PET-OMat-S+D3(BJ) (machine-learned potential) gives rhombohedral potassium metaniobate (+1.6% equibiaxial strain in (11-20)) an energy relative to the unstrained cell of 4.485 meV/atom and a mean in-plane stress, positive in tension of 3.246 GPa.

DFT (PBEsol) gives InAlN2 in P3m1 (+0.75% uniaxial strain along [0001]) an energy relative to the unstrained cell of 0.530 meV/atom and a uniaxial stress, positive in tension of 1.944 GPa.